First-principles data

r²SCAN predicts that orthorhombic SrLaZn10 intermetallic (Pmmm, #47) has an elastic stiffness constant C44 of 27.1 GPa, an elastic stiffness constant C55 of 54.1 GPa and an elastic stiffness constant C66 of 53.6 GPa.

r²SCAN predicts that triclinic ZnBa2B6O12 (P-1, #2) has an elastic stiffness constant C44 of 13.8 GPa, an elastic stiffness constant C55 of 9.8 GPa, an elastic stiffness constant C66 of 45.6 GPa, an elastic stiffness constant C14 of -0.2 GPa, an elastic stiffness constant C15 of 2.0 GPa and an elastic stiffness constant C16 of 2.1 GPa.

r²SCAN predicts that monoclinic nickel gold selenide (NiAuSe4) (P2/m, #10) has an elastic stiffness constant C44 of 40.9 GPa, an elastic stiffness constant C55 of 24.4 GPa, an elastic stiffness constant C66 of 23.3 GPa, an elastic stiffness constant C15 of -4.0 GPa, an elastic stiffness constant C25 of 18.7 GPa and an elastic stiffness constant C35 of 10.9 GPa.

r²SCAN gives orthorhombic VCoRuPt intermetallic (Pmmm, #47) an elastic stiffness constant C44 of 188 GPa, an elastic stiffness constant C55 of 178 GPa and an elastic stiffness constant C66 of 171 GPa.

r²SCAN predicts that monoclinic Y2Co2In3 intermetallic (C2/m, #12) has an elastic stiffness constant C46 of -2.4 GPa.

r²SCAN gives tetragonal Pd7SbP2 (I4/mmm, #139) an elastic stiffness constant C11 of 230 GPa, an elastic stiffness constant C12 of 153 GPa, an elastic stiffness constant C13 of 119 GPa, an elastic stiffness constant C33 of 239 GPa, an elastic stiffness constant C44 of 46.4 GPa and an elastic stiffness constant C66 of 6.9 GPa.

r²SCAN gives Sc4ZrCu5 (P4/mmm) an elastic stiffness constant C11 of 147 GPa, an elastic stiffness constant C12 of 76.9 GPa, an elastic stiffness constant C13 of 77.4 GPa, an elastic stiffness constant C33 of 150 GPa, an elastic stiffness constant C44 of 47.6 GPa and an elastic stiffness constant C66 of 49.1 GPa.

r²SCAN predicts that tetragonal Ta (P42/mnm, #136) has an elastic stiffness constant C11 of 313 GPa, an elastic stiffness constant C12 of 142 GPa, an elastic stiffness constant C13 of 152 GPa, an elastic stiffness constant C33 of 329 GPa, an elastic stiffness constant C44 of 47.9 GPa and an elastic stiffness constant C66 of 74.7 GPa.

r²SCAN predicts that tetragonal OsAl2 intermetallic (I4/mmm, #139) has an elastic stiffness constant C11 of 359 GPa, an elastic stiffness constant C12 of 132 GPa, an elastic stiffness constant C13 of 126 GPa, an elastic stiffness constant C33 of 365 GPa, an elastic stiffness constant C44 of 204 GPa and an elastic stiffness constant C66 of 170 GPa.

r2SCAN+rVV10 predicts that C13H9F2NO (P-1) has an elastic stiffness constant C45 of -0.9 GPa, an elastic stiffness constant C46 of 0.8 GPa and an elastic stiffness constant C56 of -1.6 GPa.

r²SCAN predicts that cubic LiIrAl2 intermetallic (Fm-3m, #225) has an elastic stiffness constant C11 of 189 GPa, an elastic stiffness constant C12 of 127 GPa and an elastic stiffness constant C44 of 115 GPa.

r2SCAN+rVV10 predicts that C15H10CsNO4 (P21) has an elastic stiffness constant C11 of 26.5 GPa, an elastic stiffness constant C12 of 10.9 GPa, an elastic stiffness constant C13 of 13.5 GPa, an elastic stiffness constant C22 of 18.5 GPa, an elastic stiffness constant C23 of 9.3 GPa and an elastic stiffness constant C33 of 46.6 GPa.

r²SCAN predicts that tetragonal Zr4IrBi2 intermetallic (I4/mcm, #140) has an elastic stiffness constant C11 of 146 GPa, an elastic stiffness constant C12 of 55.2 GPa, an elastic stiffness constant C13 of 50.4 GPa, an elastic stiffness constant C33 of 202 GPa, an elastic stiffness constant C44 of 43.0 GPa and an elastic stiffness constant C66 of 62.3 GPa.

r²SCAN gives tetragonal SrIn4Ga3 intermetallic (P4/mmm, #123) an elastic stiffness constant C11 of 53.0 GPa, an elastic stiffness constant C12 of 53.0 GPa, an elastic stiffness constant C13 of 33.2 GPa, an elastic stiffness constant C33 of 87.6 GPa, an elastic stiffness constant C44 of 29.1 GPa and an elastic stiffness constant C66 of 14.0 GPa.

r2SCAN+rVV10 predicts that monoclinic Sn2Zn2Sb3P (C2, #5) has an elastic stiffness constant C11 of 94.3 GPa, an elastic stiffness constant C12 of 41.0 GPa, an elastic stiffness constant C13 of 30.1 GPa, an elastic stiffness constant C22 of 82.3 GPa, an elastic stiffness constant C23 of 42.5 GPa and an elastic stiffness constant C33 of 93.6 GPa.

r²SCAN predicts that monoclinic palladium tin phosphide (PdSnP) (P21/c, #14) has an elastic stiffness constant C44 of 77.9 GPa, an elastic stiffness constant C55 of 79.4 GPa, an elastic stiffness constant C66 of 34.2 GPa, an elastic stiffness constant C15 of 5.4 GPa, an elastic stiffness constant C25 of -1.8 GPa and an elastic stiffness constant C35 of -7.4 GPa.

r²SCAN predicts that Ru2VSi (Fm-3m) has an elastic stiffness constant C11 of 487 GPa, an elastic stiffness constant C12 of 168 GPa and an elastic stiffness constant C44 of 143 GPa.

r2SCAN+rVV10 predicts that rhombohedral Sr2RuGa intermetallic (R3m, #160) has an elastic stiffness constant C11 of 79.2 GPa, an elastic stiffness constant C12 of 42.7 GPa, an elastic stiffness constant C13 of 10.0 GPa, an elastic stiffness constant C33 of 31.9 GPa, an elastic stiffness constant C44 of 4.7 GPa and an elastic stiffness constant C14 of 1.8 GPa.

r²SCAN predicts that monoclinic As2Te2O9 (Cc, #9) has an elastic stiffness constant C44 of 36.3 GPa, an elastic stiffness constant C55 of 36.6 GPa, an elastic stiffness constant C66 of 35.9 GPa, an elastic stiffness constant C15 of -16.0 GPa, an elastic stiffness constant C25 of -3.5 GPa and an elastic stiffness constant C35 of -2.9 GPa.

r2SCAN+rVV10 predicts that triclinic C7H7IN2O3 (P-1, #2) has an elastic stiffness constant C24 of 3.7 GPa, an elastic stiffness constant C25 of 0.2 GPa, an elastic stiffness constant C26 of -9.3 GPa, an elastic stiffness constant C34 of -1.4 GPa, an elastic stiffness constant C35 of 15.0 GPa and an elastic stiffness constant C36 of -5.3 GPa.

r²SCAN gives AgTi2Se4 (P2/m) an elastic stiffness constant C11 of 115 GPa, an elastic stiffness constant C12 of 37.3 GPa, an elastic stiffness constant C13 of 31.1 GPa, an elastic stiffness constant C22 of 112 GPa, an elastic stiffness constant C23 of 35.3 GPa and an elastic stiffness constant C33 of 69.9 GPa.

r2SCAN+U gives triclinic Co2P3O10 (P-1, #2) an elastic stiffness constant C11 of 84.2 GPa, an elastic stiffness constant C12 of 26.6 GPa, an elastic stiffness constant C13 of 40.2 GPa, an elastic stiffness constant C22 of 73.1 GPa, an elastic stiffness constant C23 of 34.5 GPa and an elastic stiffness constant C33 of 82.0 GPa.

r²SCAN gives hexagonal ZnMg2BN3 (P63/mmc, #194) an elastic stiffness constant C11 of 193 GPa, an elastic stiffness constant C12 of 95.5 GPa, an elastic stiffness constant C13 of 59.2 GPa, an elastic stiffness constant C33 of 261 GPa and an elastic stiffness constant C44 of 27.4 GPa.

r²SCAN predicts that BaCa(SeO4)2 (R-3) has an elastic stiffness constant C11 of 85.0 GPa, an elastic stiffness constant C12 of 36.7 GPa, an elastic stiffness constant C13 of 34.7 GPa, an elastic stiffness constant C33 of 56.2 GPa, an elastic stiffness constant C44 of 35.5 GPa and an elastic stiffness constant C14 of 12.8 GPa.